La3AgN [Cmcm] by r²SCAN → formation energy from the elements -0.72 eV per atom
La3PBr3 [I4_132] by r²SCAN → formation energy from the elements -1.99 eV per atom
MnNiSi2 [P2_1] by r2SCAN+rVV10 → formation energy from the elements -0.41 eV per atom
Ti4CoN2 [Cmcm] by r2SCAN+rVV10 → formation energy from the elements -1.34 eV per atom
Sc3MoO6 [R-3] by r2SCAN+U → formation energy from the elements -3.42 eV per atom
Sc9N5 [Cm], without spin polarization by r²SCAN → formation energy from the elements -1.50 eV per atom
La2C2F [C2/c] by r²SCAN → formation energy from the elements -1.45 eV per atom
Ag8In8OTe15 [C2] by r²SCAN → formation energy from the elements -0.39 eV per atom
Ba6Mo3SeO18 [R3] by HSE → formation energy from the elements -2.37 eV per atom
epsilon-Fe5Al8 by r²SCAN → formation energy from the elements -0.21 eV per atom
Ca2Ga2O2Se3 [P-3m1] by HSE → formation energy from the elements -1.79 eV per atom
Mg4ZnSe5 [R3m] by r²SCAN → formation energy from the elements -1.34 eV per atom
MgNi12Al3 [P4/mmm] by r²SCAN → formation energy from the elements -0.33 eV per atom
V5GaC2 [Immm] by r²SCAN → formation energy from the elements -0.48 eV per atom
Cs2KSbBr6 [Fm-3m] by r2SCAN+rVV10 → formation energy from the elements -1.50 eV per atom
WS7F48 [Im-3m] by rev-vdW-DF2 → formation energy from the elements -1.90 eV per atom